PBEsol on HSE06 geometries run on C in Fd-3m, Ti on C's site, charge +1, spin 1/2, about C1 symmetry, nucleus: Ti with 12 C at 1.81 to 2.61 Å, part of the defect and with the most spin finished: Voronoi atomic spin population ρ = 0.151 electrons
HSE06 run on wurtzite AlN in P63mc, Be on Al's site next to a vacancy of N, charge +1, spin 1/2, about Cs symmetry, nucleus: Al with 4 N at 1.88 to 1.91 Å, 3.0 Å from the atom with the most spin, mean of 2 alike finished: Voronoi atomic spin population ρ = 0.004 electrons, atomic s spin population ρs (PAW sphere) = 0.001 electrons, local p-channel spin population (PAW-sphere projection) = 0.002 electrons, atomic d spin population ρd (PAW sphere) = 0.001 electrons
DD-PBE0 on HSE06 geometries run on diamond cubic elemental silicon in #227, Au_Si–Te_Si center, charge 0, spin 1/2, about Cs symmetry, nucleus: Si with 3 Si at 2.32 to 2.36 Å and 1 Au at 2.37 Å, 2.37 Å from the atom with the most spin, mean of 2 alike finished: Voronoi atomic spin population ρ = 0.171 electrons
r2SCAN on HSE06 geometries run on HfZrO4 in Pc, Si on Hf's site next to W on Hf's site, polar orthorhombic phase, Hf and Zr in alternate (001) planes, charge -1, spin 3/2, about C1 symmetry, nucleus: Si with 4 O at 1.65 to 1.68 Å, part of the defect, 3.91 Å from the atom with the most spin finished: Voronoi atomic spin population ρ = 0.002 electrons
HSE06 run on zinc-blende Si0.5Ge0.5, Sn_Ge–H_i center, an ordered alloy, charge 0, spin 1/2, about C3v symmetry, nucleus: Si with 4 Ge at 2.40 to 2.41 Å and 1 H at 2.53 Å, 5.93 Å from the atom with the most spin, mean of 3 alike (remark: this charge is never the stable one; sensitive to the k-mesh) finished: Voronoi atomic spin population ρ = 0.022 electrons, local p-channel spin population (PAW-sphere projection) = 0.010 electrons
DD-PBE0 on HSE06 geometries run on o-hafnium dioxide in #29, F_O–N_O center, charge +1, spin 1/2, on the O site with 3 Hf at a mean 2.10 Å and the O site with 3 Hf at a mean 2.10 Å, about C1 symmetry, nucleus: Hf with 5 O at 2.03 to 2.20 Å, 1 N at 2.16 Å and 1 F at 2.34 Å, 2.16 Å from the atom with the most spin (remark: the electron may be partly the host's own) finished: Voronoi atomic spin population ρ = -0.007 electrons
r2SCAN on HSE06 geometries run on rutile germanium oxide, Cd_Ge, charge -1, spin 1/2, about D2h symmetry, nucleus: O with 2 Ge at 1.79 Å and 1 Cd at 2.11 Å, 2.11 Å from the atom with the most spin, mean of 2 alike finished: Voronoi atomic spin population ρ = -0.004 electrons
HSE06 run on 4H-carborundum, defect pair of a vanadium atom occupying a silicon lattice site and the hydrogen interstitial, 4H polytype, charge 0, spin 1, on the quasi-cubic site of Si, about Cs symmetry, nucleus: Si with 4 C at 1.84 to 1.90 Å, 3.15 Å from the atom with the most spin, mean of 2 alike finished: Voronoi atomic spin population ρ = 0.005 electrons, atomic s spin population ρs (PAW sphere) = 0.002 electrons, local p-channel spin population (PAW-sphere projection) = 0.002 electrons
HSE06 run on monoclinic zirconium oxide, Cl_O–Nb_Zr center, charge -1, spin 1/2, on the O site with 3 Zr at a mean 2.09 Å, about C1 symmetry, nucleus: Nb with 6 O at 2.12 to 2.34 Å and 1 Cl at 2.39 Å, part of the defect and with the most spin finished: Voronoi atomic spin population ρ = 0.852 electrons, atomic s spin population ρs (PAW sphere) = 0.005 electrons, local p-channel spin population (PAW-sphere projection) = 0.008 electrons, atomic d spin population ρd (PAW sphere) = 0.807 electrons
DD-PBE0 on HSE06 geometries run on rutile (titania), Al_Ti–F_O center, charge -1, spin 1/2, about C1 symmetry, nucleus: Ti with 6 O at 1.98 to 2.04 Å, with the most spin finished: Voronoi atomic spin population ρ = 0.600 electrons
DD-PBE0 on HSE06 geometries run on HfSiO4 in I41/amd, Si on Hf's site next to a vacancy of Hf, charge -1, spin 1/2, about C1 symmetry, nucleus: Si with 4 O at 1.61 to 1.70 Å, 1.7 Å from the atom with the most spin finished: Voronoi atomic spin population ρ = -0.004 electrons
HSE06 run on corundum (aluminium oxide), C_O–Y_Al center, charge 0, spin 1, about C1 symmetry, nucleus: Y with 5 O at 2.06 to 2.33 Å and 1 C at 2.35 Å, part of the defect, 2.35 Å from the atom with the most spin finished: Voronoi atomic spin population ρ = 0.071 electrons, atomic s spin population ρs (PAW sphere) = 0.011 electrons, local p-channel spin population (PAW-sphere projection) = 0.055 electrons, atomic d spin population ρd (PAW sphere) = 0.066 electrons, atomic f spin population ρf (PAW sphere) = 0.015 electrons
PBEsol on HSE06 geometries run on beta-gallia in #12, Fe_Ga–Zn_Ga center, charge 0, spin 2, on the Ga site with 4 O at a mean 1.84 Å and the Ga site with 6 O at a mean 2.00 Å, about C1 symmetry, nucleus: Fe with 6 O at 1.75 to 2.13 Å, part of the defect and with the most spin finished: Voronoi atomic spin population ρ = 3.154 electrons
HSE06 run on zinc-blende indium(III) phosphide in #216, Si_In–Va_In center, charge -1, spin 1/2, about C1 symmetry, nucleus: P with 4 In at 2.56 to 2.57 Å, 4.09 Å from the atom with the most spin finished: Voronoi atomic spin population ρ = 0.040 electrons, atomic s spin population ρs (PAW sphere) = 0.002 electrons, local p-channel spin population (PAW-sphere projection) = 0.023 electrons
r2SCAN on HSE06 geometries run on wurtzite GaN in P63mc, Mn on Ga's site next to Sc on Ga's site, charge +2, spin 1, about Cs symmetry, nucleus: Sc with 4 N at 2.04 to 2.14 Å, part of the defect, 3.18 Å from the atom with the most spin finished: Voronoi atomic spin population ρ = 0.012 electrons
DD-PBE0 on HSE06 geometries run on zinc-blende gallium(III) phosphide in #216, Cd_Ga–Va_P center, charge +1, spin 1/2, about Cs symmetry, nucleus: Ga with 3 P at 2.31 to 2.32 Å, 4.3 Å from the atom with the most spin (remark: this charge is never the stable one) finished: Voronoi atomic spin population ρ = 0.143 electrons
HSE06 run on tetragonal rutile stannic oxide, Tc_Sn, charge +1, spin 1, about C2h symmetry, nucleus: Sn with 6 O at 2.05 to 2.13 Å, 3.2 Å from the atom with the most spin, mean of 2 alike finished: Voronoi atomic spin population ρ = 0.014 electrons, atomic s spin population ρs (PAW sphere) = 0.013 electrons, local p-channel spin population (PAW-sphere projection) = 0.008 electrons, atomic d spin population ρd (PAW sphere) = 0.002 electrons, atomic f spin population ρf (PAW sphere) = 0.001 electrons
DD-PBE0 on HSE06 geometries run on cubic gallium(III) arsenide, Mg_Ga–Va_As center, charge +1, spin 1/2, about C3v symmetry, nucleus: Ga with 4 As at 2.47 to 2.49 Å, 3.82 Å from the atom with the most spin, mean of 3 alike (remark: this charge is never the stable one; not fully relaxed) finished: Voronoi atomic spin population ρ = 0.006 electrons
PBEsol on HSE06 geometries run on hexagonal lanthanum(III) oxide in #164, F_O–Hf_La center, charge -1, spin 1/2, on the O site with 6 La at a mean 2.73 Å, about C1 symmetry, nucleus: Hf with 5 O at 2.04 to 2.13 Å, part of the defect, 4.2 Å from the atom with the most spin (remark: the cell is far too small for this state) finished: Voronoi atomic spin population ρ = 0.006 electrons
DD-PBE0 on HSE06 geometries run on β-trisilicon tetranitride, Mg_Si–O_i center, charge -1, spin 1/2, about Cs symmetry, nucleus: Si with 4 N at 1.72 to 1.75 Å, 2.76 Å from the atom with the most spin finished: Voronoi atomic spin population ρ = 0.000 electrons
r2SCAN on HSE06 geometries run on MgO in Fm-3m, Ga on Mg's site next to N on O's site, charge +1, spin 1/2, about C2v symmetry, nucleus: Mg with 5 O at 2.04 to 2.13 Å and 1 N at 2.17 Å, 2.17 Å from the atom with the most spin, mean of 4 alike finished: Voronoi atomic spin population ρ = 0.013 electrons
DD-PBE0 on HSE06 geometries run on ZrSiO4 in I41/amd, F on O's site next to P on Si's site, charge -1, spin 1/2, about C1 symmetry, nucleus: Si with 4 O at 1.60 to 1.63 Å, 3.65 Å from the atom with the most spin (remark: this charge is never the stable one) finished: Voronoi atomic spin population ρ = 0.004 electrons
r2SCAN on HSE06 geometries run on diamond-cubic Ge in Fd-3m, vacancy of Ge next to interstitial F, at the measured lattice, charge 0, spin 1/2, about Cs symmetry, nucleus: F with 1 Ge at 1.81 Å, part of the defect, 2.8 Å from the atom with the most spin (remark: sensitive to the k-mesh) finished: Voronoi atomic spin population ρ = 0.041 electrons